1. CH2CHOH/Mo(110): detailed balance with unit sticking on rev-vdW-DF2 (remark: this method missed its lab check on binding energies) log10(k_des/s⁻¹) at 200 °C -1.7, log10(k_des/s⁻¹) at 300 °C 1.7, log10(k_des/s⁻¹) at 400 °C 4.1